| Crystal | System | Method | Remark | Transition level above valence band (+2/+1) [eV] | Transition level below conduction band (+2/+1) [eV] | Transition level above valence band (+1/0) [eV] | Transition level below conduction band (+1/0) [eV] |
|---|---|---|---|---|---|---|---|
| double perovskite barium dysprosium niobate | oxygen vacancy (V(O)) | HSE06 | further charges may be stable; The perfect crystal gains by a distortion that a defect or a carrier set off in another calculation, so it is probably unstable at 0 K, and these numbers are for the undistorted form; 4f levels left out | 3.49 | 1.00 | 4.15 | 0.34 |